Calculated properties

[r²SCAN] CsThIr4Ge4 (P4mm): formation energy = -0.49 eV/atom
[r²SCAN] MoC (#105), (103) face: surface energy = 3.52 J/m2
[HSEsol] In4Ag3O8 (#166): density = 6.64 g/cm³, energy above competing phases = 135 meV/atom
[r²SCAN] Na2Sr4O10 (#14): magnetic moment = 0.00 μB/atom